Computed values

amorphous In-Ga oxide (In:Ga = 1:2), O atom (bonded to 2 In and 2 Ga at 1.94 to 2.36 Å), defect-free, quenched sample 7 by HSE06 on r²SCAN geometries (remark: such values missed their lab check; a learned potential made the glass; the sign means little, as η is near 1) -> ¹⁷O NMR quadrupolar coupling parameter C_Q -2.34 MHz
amorphous In-Ga-Zn-O (In:Ga:Zn = 2:1:3), O atom (bonded to 1 Ga and 2 Zn; 2.85 Å from the defect) at an O vacancy (charge 0; the missing O was bonded to 1 In, 1 Ga and 1 Zn; nearest metals Ga at 1.7 Å, Zn at 1.7 Å, In at 2.2 Å, In at 3.0 Å and Zn at 3.3 Å) by LAK on r²SCAN geometries (remark: such values missed their lab check; a learned potential made the glass) -> ¹⁷O NMR quadrupolar coupling parameter C_Q -3.67 MHz
amorphous Ga-Zn oxide (Ga:Zn = 1:1), O atom (bonded to 3 Ga; 3.11 Å from the defect) at an O vacancy holding two H (charge 0; as two H on metals; the missing O was bonded to 2 Ga and 1 Zn; nearest metals Ga at 1.8 Å, Ga at 1.9 Å, Zn at 2.4 Å, Zn at 2.6 Å and Ga at 3.4 Å) by HSE06 on r²SCAN geometries (remark: such values missed their lab check; a learned potential made the glass; includes a lasting rearrangement of the glass) -> ¹⁷O NMR quadrupolar coupling parameter C_Q 5.22 MHz
amorphous In-Ga mixed oxide with a molar In-to-Ga ratio of 1:1, O atom (bonded to 2 In and 2 Ga; 3.05 Å from the defect) at interstitial H (charge -1; as H on metal; nearest metals Ga at 1.8 Å, In at 2.1 Å, In at 2.3 Å, In at 3.0 Å and Ga at 3.3 Å) by LAK on r²SCAN geometries (remark: such values missed their lab check; a learned potential made the glass; usually not the lowest form at this charge) -> ¹⁷O NMR quadrupolar coupling parameter C_Q -2.68 MHz
amorphous In-Ga-Zn oxide (In:Ga:Zn = 1:3:6), O atom (bonded to 1 Ga and 2 Zn at 1.81 to 1.94 Å), defect-free, quenched sample 7 by HSE06 on r²SCAN geometries (remark: such values missed their lab check; a learned potential made the glass) -> ¹⁷O NMR quadrupolar coupling parameter C_Q 4.47 MHz
amorphous In-Zn mixed oxide with a molar In-to-Zn ratio of 5:1, O atom (bonded to 4 In; 3.18 Å from the defect) at an O vacancy (charge +2; the missing O was bonded to 3 In; nearest metals In at 2.3 Å, In at 2.5 Å, In at 3.0 Å, In at 3.6 Å and In at 3.7 Å) by HSE06 on r²SCAN geometries (remark: such values missed their lab check; a learned potential made the glass; includes a lasting rearrangement of the glass) -> ¹⁷O NMR quadrupolar coupling parameter C_Q 3.75 MHz
amorphous In-Ga-Zn-O (In:Ga:Zn = 2:3:1), O atom (bonded to 2 In and 2 Ga; to 1 In and 2 Ga without the defect; 3.37 Å from the defect) at an O vacancy (charge +2; the missing O was bonded to 1 In and 2 Ga; nearest metals Ga at 1.9 Å, In at 2.0 Å, Ga at 2.2 Å, In at 2.9 Å and Ga at 3.6 Å) by LAK on r²SCAN geometries (remark: such values missed their lab check; a learned potential made the glass; includes a lasting rearrangement of the glass) -> ¹⁷O NMR quadrupolar coupling parameter C_Q -2.56 MHz
amorphous In-Zn mixed oxide with a molar In-to-Zn ratio of 1:5, O atom (bonded to 1 In and 3 Zn at 1.96 to 2.25 Å), defect-free, melt-quenched sample 4 by HSE06 on r²SCAN geometries (remark: such values missed their lab check; a learned potential made the glass) -> ¹⁷O NMR quadrupolar coupling parameter C_Q -1.93 MHz
amorphous Ga-Zn oxide (Ga:Zn = 5:1), O atom (bonded to 2 Ga and 1 Zn at 1.84 to 1.94 Å), defect-free, quenched sample 5 by DFT (r2SCAN) (remark: such values missed their lab check; a learned potential made the glass) -> ¹⁷O NMR quadrupolar coupling parameter C_Q 5.63 MHz, η$_{Q}$ 0.20
amorphous In-Zn mixed oxide with a molar In-to-Zn ratio of 2:1, O atom (bonded to 3 In and 1 Zn at 2.01 to 2.19 Å), defect-free, melt-quenched sample 4 by HSE06 on r²SCAN geometries (remark: such values missed their lab check; a learned potential made the glass) -> ¹⁷O NMR quadrupolar coupling parameter C_Q 1.34 MHz
amorphous In-Ga-Zn-O (In:Ga:Zn = 1:3:2), O atom (bonded to 2 Ga and 1 Zn; 3.83 Å from the defect) at an O vacancy with one H 3.9 Å away (charge -1; as H on metal; the missing O was bonded to 1 Ga and 3 Zn; the metals nearest to the vacant site are Ga at 1.6 Å, Zn at 1.6 Å, Ga at 2.0 Å, Ga at 3.2 Å and Ga at 3.3 Å) by LAK on r²SCAN geometries (remark: such values missed their lab check; a learned potential made the glass; it may ionize in a larger cell; metals trap two of the electrons, and in HSE06 such forms are almost never as stable as charge +1) -> ¹⁷O NMR quadrupolar coupling parameter C_Q 4.47 MHz
amorphous In-Ga-Zn-O (In:Ga:Zn = 1:4:1), O atom (bonded to 2 Ga and 1 Zn; 3.52 Å from the defect) at an O vacancy (charge 0; the missing O was bonded to 3 Ga and 1 Zn; nearest metals Ga at 1.4 Å, Ga at 1.8 Å, Ga at 2.4 Å, Zn at 2.5 Å and Ga at 3.7 Å) by LAK on r²SCAN geometries (remark: such values missed their lab check; a learned potential made the glass) -> ¹⁷O NMR quadrupolar coupling parameter C_Q -4.73 MHz
amorphous In-Ga-Zn oxide (In:Ga:Zn = 1:1:2), O atom (bonded to 2 In and 2 Zn; 3.21 Å from the defect) at interstitial H (charge +1; as a hydroxyl; nearest metals Ga at 2.5 Å, Zn at 2.6 Å, Ga at 2.7 Å, In at 2.7 Å and In at 2.8 Å) by DFT (r2SCAN) (remark: such values missed their lab check; a learned potential made the glass; includes a lasting rearrangement of the glass) -> ¹⁷O NMR quadrupolar coupling parameter C_Q 1.15 MHz, η$_{Q}$ 0.61
amorphous In-Ga-Zn-O (In:Ga:Zn = 3:1:1), O atom (bonded to 2 In and 1 Zn; 3.57 Å from the defect) at an O vacancy holding two H (charge +2; as one H on metal and a hydroxyl; the missing O was bonded to 2 In and 1 Ga; nearest metals Ga at 1.7 Å, In at 2.3 Å, In at 2.9 Å, In at 3.3 Å and Zn at 3.4 Å) by HSE06 on r²SCAN geometries (remark: such values missed their lab check; a learned potential made the glass; includes a lasting rearrangement of the glass) -> ¹⁷O NMR quadrupolar coupling parameter C_Q 5.86 MHz
amorphous In-Ga-Zn-O (In:Ga:Zn = 3:2:1), O atom (bonded to 1 In and 2 Ga; 3.83 Å from the defect) (the higher in coupling of 2 such) at an O vacancy holding one H (charge +1; as H on metal; the missing O was bonded to 1 In, 1 Ga and 1 Zn; nearest metals Ga at 1.8 Å, In at 2.1 Å, Zn at 2.3 Å, Ga at 3.1 Å and In at 3.7 Å) by DFT (r2SCAN) (remark: such values missed their lab check; a learned potential made the glass) -> ¹⁷O NMR quadrupolar coupling parameter C_Q 5.75 MHz, η$_{Q}$ 0.12
amorphous In-Ga-Zn oxide (In:Ga:Zn = 1:1:4), O atom (bonded to 4 Zn; 3.97 Å from the defect) at interstitial H (charge -1; as a hydroxyl; nearest metals Zn at 2.5 Å, Zn at 2.5 Å, Zn at 2.5 Å, Zn at 2.8 Å and Ga at 3.2 Å) by LAK on r²SCAN geometries (remark: such values missed their lab check; a learned potential made the glass; it may ionize in a larger cell; metals trap two of the electrons, and in HSE06 such forms are almost never as stable as charge +1) -> ¹⁷O NMR quadrupolar coupling parameter C_Q 3.74 MHz
amorphous In-Ga-Zn-O (In:Ga:Zn = 1:2:1), O atom (bonded to 3 Ga; 2.51 Å from the defect) at an O vacancy with one H 3.3 Å away (charge -1; as H on metal; the missing O was bonded to 2 Ga and 1 Zn; the metals nearest to the vacant site are In at 1.5 Å, Ga at 1.8 Å, Zn at 2.1 Å, In at 3.2 Å and Ga at 3.3 Å) by HSE06 on r²SCAN geometries (remark: such values missed their lab check; a learned potential made the glass; metals trap two of the electrons, and in HSE06 such forms are almost never as stable as charge +1) -> ¹⁷O NMR quadrupolar coupling parameter C_Q 5.94 MHz
amorphous Ga-Zn mixed oxide with a molar Ga-to-Zn ratio of 2:1, O atom (bonded to 2 Ga and 2 Zn; 2.44 Å from the defect) at interstitial H (charge -1; as H on metal; nearest metals Ga at 1.7 Å, Zn at 1.8 Å, Ga at 2.2 Å, Zn at 3.0 Å and Ga at 3.1 Å) by LAK on r²SCAN geometries (remark: such values missed their lab check; a learned potential made the glass; usually not the lowest form at this charge) -> ¹⁷O NMR quadrupolar coupling parameter C_Q -3.30 MHz
amorphous In-Zn oxide (In:Zn = 1:2), O atom (bonded to 2 In and 3 Zn; 3.73 Å from the defect) at two interstitial H from a split H2 (charge 0; as one H on metal and a hydroxyl; the metals nearest to either H are Zn at 1.6 Å, Zn at 2.4 Å, Zn at 2.4 Å, Zn at 2.5 Å and In at 2.6 Å) by DFT (r2SCAN) (remark: such values missed their lab check; a learned potential made the glass) -> ¹⁷O NMR quadrupolar coupling parameter C_Q -1.90 MHz, η$_{Q}$ 0.45
amorphous In-Ga-Zn oxide (In:Ga:Zn = 2:1:2), O atom (bonded to 1 In and 3 Zn; 2.31 Å from the defect) at an O vacancy (charge 0; the missing O was bonded to 1 Ga and 3 Zn; nearest metals Zn at 1.2 Å, Ga at 1.9 Å, Zn at 2.3 Å, Zn at 2.6 Å and Zn at 3.6 Å) by DFT (r2SCAN) (remark: such values missed their lab check; a learned potential made the glass) -> ¹⁷O NMR quadrupolar coupling parameter C_Q 2.33 MHz, η$_{Q}$ 0.73
amorphous In-Ga-Zn-O (In:Ga:Zn = 4:1:1), O atom (bonded to 4 In; to 3 In without the defect; 3.18 Å from the defect) at an O vacancy (charge 0; the missing O was bonded to 4 In; nearest metals In at 1.9 Å, In at 2.2 Å, In at 2.3 Å, In at 2.7 Å and In at 3.9 Å) by DFT (r2SCAN) (remark: such values missed their lab check; a learned potential made the glass) -> ¹⁷O NMR quadrupolar coupling parameter C_Q 3.02 MHz, η$_{Q}$ 0.54
amorphous Ga-Zn mixed oxide with a molar Ga-to-Zn ratio of 1:2, O atom (bonded to 2 Ga and 2 Zn; to 1 Ga and 2 Zn without the defect; 2.67 Å from the defect) at interstitial H (charge -1; as a hydroxyl; nearest metals Zn at 2.3 Å, Zn at 2.4 Å, Zn at 2.6 Å, Zn at 2.7 Å and Ga at 3.0 Å) by LAK on r²SCAN geometries (remark: such values missed their lab check; a learned potential made the glass; metals trap two of the electrons, and in HSE06 such forms are almost never as stable as charge +1; includes a lasting rearrangement of the glass) -> ¹⁷O NMR quadrupolar coupling parameter C_Q 1.70 MHz
amorphous Ga-Zn mixed oxide with a molar Ga-to-Zn ratio of 1:5, O atom (bonded to 1 Ga and 3 Zn; 3.95 Å from the defect) at an O vacancy holding one H (charge +1; as H on metal; the missing O was bonded to 1 Ga and 3 Zn; nearest metals Ga at 1.8 Å, Zn at 2.1 Å, Zn at 2.6 Å, Zn at 2.8 Å and Ga at 3.2 Å) by LAK on r²SCAN geometries (remark: such values missed their lab check; a learned potential made the glass) -> ¹⁷O NMR quadrupolar coupling parameter C_Q -2.25 MHz
amorphous In-Ga-Zn-O (In:Ga:Zn = 5:1:3), O atom (bonded to 3 In and 1 Zn; 3.51 Å from the defect) at interstitial H (charge -1; as a hydroxyl; nearest metals Zn at 2.3 Å, Zn at 2.4 Å, In at 2.5 Å, Zn at 2.7 Å and Ga at 2.8 Å) by LAK on r²SCAN geometries (remark: such values missed their lab check; a learned potential made the glass; the structure isn't a minimum in HSE06; it may ionize in a larger cell; metals trap two of the electrons, and in HSE06 such forms are almost never as stable as charge +1; includes a lasting rearrangement of the glass) -> ¹⁷O NMR quadrupolar coupling parameter C_Q -2.32 MHz